First-principles data

Calculations on the band of the scissor of PH2 bonded to Si (one mode per cell) at the reacting site after the step PH3(g) → PH2* + H* (at an adatom and the nearest rest atom (bare Si and bare Si)) on clean Si(111)-2×2 with adatoms (in-plane cell area of 1.5 nm²) with rev-vdW-DF2 (remark: not checked against measurements; the product may have lower forms) yield an IR intensity per cell with the field normal to the surface of 1.6 km/mol.
Calculations on the band of the bend of CH bonded to two C and Ru (mixed with the C-C stretch of CH bonded to two C and Ru; the 4th highest in wavenumber of 5 such; 2 modes per cell) at the reacting site after the step O-H* + Ru(EtCp)(dmpd) → O-Ru(EtCp)* + Hdmpd (dmpd = 2,4-dimethylpentadienyl) on (101)-oriented alpha-cristobalite SiO2 with 4.9 Q3 Si-OH surface sites per nm² (in-plane cell area of 1.6 nm²) with rev-vdW-DF2 (remark: not checked against measurements; the product may have lower forms) yield an IR intensity per cell with the field normal to the surface of 15 km/mol.